First-principles data

the ZnGePAs(0 1 0) surface (space group Cc) (3.9 Å slab) was studied in GGA-PBEsol, where its CBM depth below vacuum equals 4.38 eV.
Within vdW-DF2, the CsC(0 1 0) surface (space group Pnma) (7.4 Å slab) (remark: doubtful: the cells may differ in a second way, such as a distortion that only some of them made, so their differences needn't come from the stated change) is found to have a CBM depth below vacuum of 1.73 eV.
Within GGA-PBEsol, the (100) surface of Cd5SeTe4 (space group I-4m2) (4.5 Å film) is found to have a CBM depth below vacuum of 3.65 eV.
Within HSE06+D3(BJ), a sheet of SnAs (space group R3m) (1 layer) is found to have a CBM depth below vacuum of 3.90 eV.
the MgCdSSe(1 0 0) surface (space group Pmn21) (10.4 Å slab) was studied in HSE, where its CBM depth below vacuum equals 3.53 eV.
Within r²SCAN, the CaLaCuTe3(0 1 0) surface (space group P21/m) (6.4 Å slab) is found to have a CBM depth below vacuum of 3.50 eV.
Within r2SCAN+D3(BJ), a sheet of SiTe (space group C2) (2 layers) is found to have a CBM depth below vacuum of 3.66 eV.
the ordered CdSe0.5Te0.5(0 1 0) surface (space group Pmn21) (8.9 Å slab) was studied in BLYP, where its CBM depth below vacuum equals 3.90 eV.
A (110)-oriented film of Cs2Ga2As2O (roughly 8 angstroms thick, using the ordered phase's crystallographic axes, outermost cesium atoms replaced by thallium) was studied in DFT-LDA, where its CBM depth below vacuum equals 3.55 eV.
the ordered AlP0.4Sb0.6(1 0 0) surface (space group I-4m2) (6.2 Å slab) was studied in HSE12s, where its CBM depth below vacuum equals 4.99 eV.
Within HISS, a (001) film of AuBiO2 (about 12 Å thick (on the ordered crystal's own axes), with As for the outermost Bi) is found to have a CBM depth below vacuum of 3.89 eV.
Within HISS, the MgGaNO(1 0 0) surface (space group Pca21) (5.6 Å slab) is found to have a CBM depth below vacuum of 2.58 eV.
the In4AlP2As3(0 1 0) surface (space group Cm) (6.3 Å slab) was studied in HSE, where its CBM depth below vacuum equals 4.41 eV.
Within DFT-LDA, the (100) surface of In4AlP4Sb (space group Imm2) (8.4 Å film) is found to have a CBM depth below vacuum of 4.16 eV.
The (010) surface of Mg2GeO4 (space group Pbam) (4.5 Å film) was studied in GGA-PBEsol, where its CBM depth below vacuum equals 2.99 eV.
the MgBeZnTe3(11-20) surface (space group P3m1) (8.5 Å slab) was studied in HISS+SOC, where its CBM depth below vacuum equals 2.94 eV.